DFT results

At the r2SCAN level, an In atom (neighbours O at 2.08, 2.12, 2.23 and 2.41 Å; nearest metal Zn at 2.94 Å; 1.69 Å from the defect) with the most spin in its sphere at an O vacancy (charge +1; the missing O was bonded to 1 In and 3 Zn; nearest metals In at 1.7 Å, Zn at 2.2 Å, Zn at 2.4 Å, Zn at 2.9 Å and Zn at 3.3 Å) in amorphous oxide of In and Zn in the atomic ratio 1:1 (remark: a learned potential made the glass; it may ionize in a larger cell; this form is never the stable one in HSE06) shows a N_s↑ − N_s↓ in the atom's PAW sphere of 0.114 electrons, a n_p↑ − n_p↓ within the atomic PAW sphere of 0.072 electrons and a d spin density integrated over the atom's PAW sphere of 0.003 electrons.
At the HSE06 on r2SCAN geometries level, an O atom (neighbours Ga at 1.96 Å (which has 5 O), In at 2.07 Å (5 O), In at 2.08 Å (4 O); 3.39 Å from the defect) at an O vacancy (charge +1; the missing O was bonded to 2 In and 1 Ga; nearest metals In at 1.9 Å, In at 2.0 Å, Ga at 2.1 Å, Ga at 2.9 Å and In at 3.5 Å) in low-density amorphous InGaZnO4 (5.24 g/cm³) (remark: a learned potential made the glass; this form is never the stable one in HSE06) shows a N_s↑ − N_s↓ in the atom's PAW sphere of 0.008 electrons and a n_p↑ − n_p↓ within the atomic PAW sphere of 0.055 electrons.
At the HSE06 on r2SCAN geometries level, a Ga atom (neighbours O at 1.85, 1.86, 1.91 and 1.96 Å; nearest metal Ga at 2.78 Å; 1.59 Å from the defect) at an O vacancy (charge +1; the missing O was bonded to 2 Ga and 1 Zn; nearest metals Ga at 1.6 Å, Ga at 1.7 Å, Zn at 2.2 Å, Ga at 2.9 Å and Ga at 3.2 Å) in amorphous oxide of Ga and Zn in the atomic ratio 5:1 (remark: a learned potential made the glass; this form is never the stable one in HSE06) shows a N_s↑ − N_s↓ in the atom's PAW sphere of 0.045 electrons, a n_p↑ − n_p↓ within the atomic PAW sphere of 0.047 electrons and a d spin density integrated over the atom's PAW sphere of 0.014 electrons.
At the LAK on r2SCAN geometries level, a Ga atom (neighbours O at 1.81, 1.84 and 1.99 Å; nearest metal Zn at 2.68 Å; 1.67 Å from the defect) with the most spin in its sphere at an O vacancy holding one H (charge 0; as H on metal; the missing O was bonded to 3 Ga; nearest metals Ga at 1.7 Å, Ga at 1.9 Å, Ga at 2.1 Å, Zn at 2.6 Å and Zn at 3.4 Å) in amorphous oxide of Ga and Zn in the atomic ratio 1:2 (remark: a learned potential made the glass; it may ionize in a larger cell; this form is never the stable one in HSE06) shows a N_s↑ − N_s↓ in the atom's PAW sphere of 0.113 electrons, a n_p↑ − n_p↓ within the atomic PAW sphere of 0.106 electrons and a d spin density integrated over the atom's PAW sphere of 0.007 electrons.
According to LAK on r2SCAN geometries, a Ga atom (neighbours O at 1.83, 1.83, 1.88 and 1.98 Å; nearest metal Ga at 2.81 Å; 2.06 Å from the defect) at an O vacancy (charge +1; the missing O was bonded to 1 In and 2 Ga; nearest metals Ga at 2.1 Å, In at 2.1 Å, Ga at 2.6 Å, Ga at 2.9 Å and Ga at 3.4 Å) in amorphous In-Ga oxide (In:Ga = 1:5) (remark: a learned potential made the glass; it may ionize in a larger cell; this form is never the stable one in HSE06) has a N_s↑ − N_s↓ in the atom's PAW sphere of 0.019 electrons, a n_p↑ − n_p↓ within the atomic PAW sphere of 0.010 electrons and a d spin density integrated over the atom's PAW sphere of 0.006 electrons.
According to r2SCAN, a Zn atom (neighbours O at 1.96, 1.98, 2.01 and 2.12 Å; H at 1.76 Å; nearest metal Zn at 2.68 Å; 1.76 Å from the defect) at interstitial H (charge 0; as H on metal; nearest metals Zn at 1.7 Å, Zn at 1.8 Å, Zn at 2.9 Å, Zn at 3.2 Å and Zn at 3.2 Å) in amorphous oxide of In and Zn in the atomic ratio 1:5 (remark: a learned potential made the glass; this form is never the stable one in HSE06) has a N_s↑ − N_s↓ in the atom's PAW sphere of -0.008 electrons, a n_p↑ − n_p↓ within the atomic PAW sphere of -0.001 electrons and a d spin density integrated over the atom's PAW sphere of 0.068 electrons.
According to LAK on r2SCAN geometries, an H atom (neighbours Zn at 1.69 Å (which has 3 O), Zn at 1.75 Å (4 O); nearest O at 2.57 and 2.82 Å) at an O vacancy holding one H (charge 0; as H on metal; the missing O was bonded to 1 In and 2 Zn; nearest metals In at 1.6 Å, Zn at 2.2 Å, Zn at 2.4 Å, Zn at 3.1 Å and Ga at 3.4 Å) in amorphous oxide with a metal composition of In:Ga:Zn = 1:1:2 (remark: a learned potential made the glass; it may ionize in a larger cell; this form is never the stable one in HSE06) has a N_s↑ − N_s↓ in the atom's PAW sphere of 0.003 electrons.
According to r2SCAN, an O atom (neighbours Ga at 1.88 Å (which has 5 O), Zn at 1.98 Å (4 O), In at 2.22 Å (4 O), In at 2.49 Å (6 O); 3.49 Å from the defect) at an O vacancy (charge +1; the missing O was bonded to 4 In; nearest metals In at 2.2 Å, In at 2.2 Å, In at 2.3 Å, In at 2.3 Å and Ga at 3.8 Å) in amorphous oxide with a metal composition of In:Ga:Zn = 3:1:1 (remark: a learned potential made the glass; it may ionize in a larger cell; this form is never the stable one in HSE06) has a N_s↑ − N_s↓ in the atom's PAW sphere of 0.004 electrons and a n_p↑ − n_p↓ within the atomic PAW sphere of 0.039 electrons.
According to r2SCAN, an In atom (neighbours O at 2.04, 2.12, 2.16 and 2.49 Å; nearest metal Ga at 3.09 Å; 1.72 Å from the defect) with the most spin in its sphere at an O vacancy (charge +1; the missing O was bonded to 2 In and 1 Ga; nearest metals In at 1.7 Å, Ga at 1.8 Å, In at 2.5 Å, Ga at 2.9 Å and Zn at 3.0 Å) in amorphous oxide with a metal composition of In:Ga:Zn = 2:3:1 (remark: a learned potential made the glass; this form is never the stable one in HSE06) has a N_s↑ − N_s↓ in the atom's PAW sphere of 0.071 electrons, a n_p↑ − n_p↓ within the atomic PAW sphere of 0.056 electrons and a d spin density integrated over the atom's PAW sphere of 0.007 electrons.
According to LAK on r2SCAN geometries, a Ga atom (neighbours O at 1.80, 1.80 and 1.87 Å; nearest metal In at 2.99 Å; 2.08 Å from the defect) at an O vacancy (charge +1; the missing O was bonded to 1 In and 2 Ga; nearest metals Ga at 1.8 Å, Ga at 2.1 Å, In at 2.6 Å, Ga at 3.3 Å and Zn at 3.6 Å) in amorphous oxide with a metal composition of In:Ga:Zn = 3:2:1 (remark: a learned potential made the glass; it may ionize in a larger cell; this form is never the stable one in HSE06) has a N_s↑ − N_s↓ in the atom's PAW sphere of 0.017 electrons, a n_p↑ − n_p↓ within the atomic PAW sphere of 0.021 electrons and a d spin density integrated over the atom's PAW sphere of 0.009 electrons.
At the HSE06 on r2SCAN geometries level, an In atom (neighbours O at 1.97, 2.04, 2.13 and 2.17 Å; nearest metal In at 3.16 Å; 2.5 Å from the defect) at an O vacancy (charge +1; the missing O was bonded to 1 In and 3 Zn; nearest metals Zn at 1.6 Å, Zn at 1.9 Å, In at 2.5 Å, Zn at 3.2 Å and Zn at 3.5 Å) in amorphous oxide with a metal composition of In:Ga:Zn = 2:1:2 (remark: a learned potential made the glass; this form is never the stable one in HSE06) shows a N_s↑ − N_s↓ in the atom's PAW sphere of 0.007 electrons, a n_p↑ − n_p↓ within the atomic PAW sphere of 0.009 electrons and a d spin density integrated over the atom's PAW sphere of 0.005 electrons.
According to LAK on r2SCAN geometries, a Zn atom (neighbours O at 1.89, 1.94 and 1.97 Å; H at 1.75 and 1.83 Å; nearest metal Ga at 2.73 Å; 1.75 Å from the defect) at an O vacancy holding two H (charge +1; as two H on metals; the missing O was bonded to 2 Ga and 1 Zn; nearest metals Zn at 1.8 Å, Ga at 1.9 Å, Ga at 2.2 Å, Ga at 3.0 Å and Ga at 3.3 Å) in amorphous oxide of Ga and Zn in the atomic ratio 2:1 (remark: a learned potential made the glass; the structure isn't a minimum in HSE06; this form is never the stable one in HSE06) has a N_s↑ − N_s↓ in the atom's PAW sphere of -0.010 electrons, a n_p↑ − n_p↓ within the atomic PAW sphere of -0.010 electrons and a d spin density integrated over the atom's PAW sphere of 0.070 electrons.
According to r2SCAN, an O atom (neighbours Zn at 1.94 Å (which has 4 O), Zn at 1.97 Å (3 O), Zn at 2.04 Å (4 O), Zn at 2.06 Å (4 O); 3.19 Å from the defect) at an O vacancy holding one H (charge 0; as H on metal; the missing O was bonded to 4 Zn; nearest metals Zn at 1.9 Å, Zn at 1.9 Å, Zn at 1.9 Å, Zn at 2.7 Å and Zn at 2.9 Å) in amorphous oxide of Ga and Zn in the atomic ratio 1:5 (remark: a learned potential made the glass; it may ionize in a larger cell; this form is never the stable one in HSE06) has a N_s↑ − N_s↓ in the atom's PAW sphere of 0.005 electrons and a n_p↑ − n_p↓ within the atomic PAW sphere of 0.039 electrons.
According to HSE06 on r2SCAN geometries, an H atom (neighbours Ga at 1.53 Å (which has 3 O); nearest O at 2.71 and 2.72 Å) at an O vacancy holding one H (charge 0; as H on metal; the missing O was bonded to 3 Ga; nearest metals Ga at 1.8 Å, Ga at 2.0 Å, Ga at 2.1 Å, Ga at 3.2 Å and Ga at 3.4 Å) in amorphous Ga2O3 (remark: a learned potential made the glass; this form is never the stable one in HSE06) has a N_s↑ − N_s↓ in the atom's PAW sphere of 0.015 electrons.
According to HSE06 on r2SCAN geometries, an In atom (neighbours O at 2.11, 2.19, 2.21, 2.25, 2.34 and 2.42 Å; nearest metal Ga at 3.03 Å; 4.7 Å from the defect) at an O vacancy (charge +1; the missing O was bonded to 2 In, 1 Ga and 1 Zn; nearest metals Ga at 1.8 Å, Zn at 2.0 Å, In at 2.5 Å, In at 3.0 Å and Ga at 3.5 Å) in amorphous oxide with a metal composition of In:Ga:Zn = 5:1:3 (remark: a learned potential made the glass; this form is never the stable one in HSE06) has a N_s↑ − N_s↓ in the atom's PAW sphere of 0.001 electrons, a n_p↑ − n_p↓ within the atomic PAW sphere of 0.000 electrons and a d spin density integrated over the atom's PAW sphere of 0.000 electrons.
At the HSE06 on r2SCAN geometries level, an O atom (neighbours Ga at 1.86 Å (which has 4 O), Ga at 1.86 Å (4 O), In at 2.11 Å (4 O); 3.76 Å from the defect) at an O vacancy holding one H (charge 0; as H on metal; the missing O was bonded to 3 In and 1 Zn; nearest metals In at 2.0 Å, In at 2.1 Å, Zn at 2.4 Å, Zn at 3.2 Å and Zn at 3.2 Å) in amorphous oxide with a metal composition of In:Ga:Zn = 2:1:3 (remark: a learned potential made the glass; it may ionize in a larger cell; this form is never the stable one in HSE06) shows a N_s↑ − N_s↓ in the atom's PAW sphere of 0.009 electrons and a n_p↑ − n_p↓ within the atomic PAW sphere of 0.046 electrons.
According to LAK on r2SCAN geometries, an O atom (neighbours Zn at 1.91 Å (which has 4 O), Zn at 2.00 Å (4 O), In at 2.15 Å (5 O), In at 2.27 Å (4 O); 2.49 Å from the defect) at an O vacancy holding one H (charge 0; as H on metal; the missing O was bonded to 1 In and 3 Zn; nearest metals In at 1.9 Å, Zn at 1.9 Å, In at 2.4 Å, In at 2.6 Å and Zn at 3.2 Å) in amorphous oxide of In and Zn in the atomic ratio 1:2 (remark: a learned potential made the glass; it may ionize in a larger cell; this form is never the stable one in HSE06) has a N_s↑ − N_s↓ in the atom's PAW sphere of 0.007 electrons and a n_p↑ − n_p↓ within the atomic PAW sphere of 0.070 electrons.
According to HSE06 on r2SCAN geometries, a Ga atom (neighbours O at 1.85, 1.91 and 1.92 Å; nearest metal Ga at 2.91 Å; 1.83 Å from the defect) with the most spin in its sphere at an O vacancy (charge +1; the missing O was bonded to 1 Ga and 3 Zn; nearest metals Ga at 1.8 Å, Zn at 2.1 Å, Zn at 2.7 Å, Ga at 2.8 Å and Zn at 3.1 Å) in amorphous Ga-Zn oxide (Ga:Zn = 1:1) (remark: a learned potential made the glass; this form is never the stable one in HSE06) has a N_s↑ − N_s↓ in the atom's PAW sphere of 0.154 electrons, a n_p↑ − n_p↓ within the atomic PAW sphere of 0.127 electrons and a d spin density integrated over the atom's PAW sphere of 0.008 electrons.
According to LAK on r2SCAN geometries, an In atom (neighbours O at 2.11, 2.16, 2.21, 2.24, 2.27 and 2.30 Å; nearest metal Zn at 3.17 Å; 4.74 Å from the defect) at an O vacancy holding one H (charge 0; as H on metal; the missing O was bonded to 3 In and 1 Zn; nearest metals In at 1.8 Å, Zn at 2.1 Å, In at 2.2 Å, In at 2.4 Å and Ga at 3.3 Å) in amorphous oxide with a metal composition of In:Ga:Zn = 2:1:1 (remark: a learned potential made the glass; it may ionize in a larger cell; this form is never the stable one in HSE06) has a N_s↑ − N_s↓ in the atom's PAW sphere of 0.001 electrons, a n_p↑ − n_p↓ within the atomic PAW sphere of -0.002 electrons and a d spin density integrated over the atom's PAW sphere of 0.000 electrons.
At the HSE06 on r2SCAN geometries level, a Ga atom (neighbours O at 1.82, 1.86, 1.88 and 1.91 Å; nearest metal Ga at 2.97 Å; 5.14 Å from the defect) at an O vacancy holding one H (charge 0; as H on metal; the missing O was bonded to 2 Ga and 2 Zn; nearest metals Zn at 1.8 Å, Zn at 2.2 Å, Ga at 2.7 Å, Ga at 3.1 Å and Ga at 3.4 Å) in amorphous oxide with a metal composition of In:Ga:Zn = 1:3:6 (remark: a learned potential made the glass; this form is never the stable one in HSE06) shows a N_s↑ − N_s↓ in the atom's PAW sphere of 0.002 electrons, a n_p↑ − n_p↓ within the atomic PAW sphere of 0.001 electrons and a d spin density integrated over the atom's PAW sphere of 0.001 electrons.
At the r2SCAN level, an In atom (neighbours O at 2.06, 2.12, 2.15, 2.17, 2.17 and 2.27 Å; nearest metal In at 3.11 Å; 3.91 Å from the defect) at an O vacancy (charge +1; the missing O was bonded to 1 In and 3 Zn; nearest metals Zn at 1.8 Å, In at 2.0 Å, Zn at 2.5 Å, Zn at 2.8 Å and Zn at 3.7 Å) in amorphous oxide with a metal composition of In:Ga:Zn = 5:1:6 (remark: a learned potential made the glass; it may ionize in a larger cell; this form is never the stable one in HSE06) shows a N_s↑ − N_s↓ in the atom's PAW sphere of 0.001 electrons, a n_p↑ − n_p↓ within the atomic PAW sphere of 0.001 electrons and a d spin density integrated over the atom's PAW sphere of 0.001 electrons.
According to r2SCAN, an O atom (neighbours Zn at 1.95 Å (which has 4 O), Zn at 1.97 Å (5 O), In at 2.11 Å (5 O), Zn at 2.13 Å (4 O); 2.52 Å from the defect) at interstitial H (charge 0; as unbonded H; nearest metals Zn at 2.3 Å, Ga at 2.5 Å, Zn at 2.7 Å, Ga at 2.7 Å and In at 2.7 Å) in amorphous oxide with a metal composition of In:Ga:Zn = 1:2:1 (remark: a learned potential made the glass; this form is never the stable one in HSE06) has a N_s↑ − N_s↓ in the atom's PAW sphere of 0.002 electrons and a n_p↑ − n_p↓ within the atomic PAW sphere of 0.042 electrons.
According to LAK on r2SCAN geometries, a Zn atom (neighbours O at 1.88, 1.92 and 2.03 Å; nearest metal Ga at 2.85 Å; 2.11 Å from the defect) at an O vacancy (charge +1; the missing O was bonded to 2 In and 2 Zn; nearest metals In at 2.0 Å, Zn at 2.1 Å, Zn at 2.3 Å, In at 2.8 Å and Zn at 3.2 Å) in amorphous oxide with a metal composition of In:Ga:Zn = 1:3:2 (remark: a learned potential made the glass; this form is never the stable one in HSE06) has a N_s↑ − N_s↓ in the atom's PAW sphere of 0.009 electrons, a n_p↑ − n_p↓ within the atomic PAW sphere of 0.016 electrons and a d spin density integrated over the atom's PAW sphere of 0.012 electrons.